DFT results

| Compound | Symmetry | Case | Theory | Remark | Strain averaged over the two transverse directions [%] |
|---|---|---|---|---|---|
| Pd2PtFeMn2 | P4mm | uniaxial [110] strain of +3% | r2SCAN meta-GGA | not the ground state | -0.817 |
| Ni2Co2RuSi10 | R3m | uniaxial [0001] strain of -1.2% | r2SCAN meta-GGA | - | 0.427 |
| GeSi5 | P3m1 | uniaxial [11-20] strain of +1.2% | r2SCAN meta-GGA | - | -0.211 |
| rhombohedral bismuth selenide | R-3m | uniaxial [1-100] strain of -1.5% | HSE06+D3 | - | 0.476 |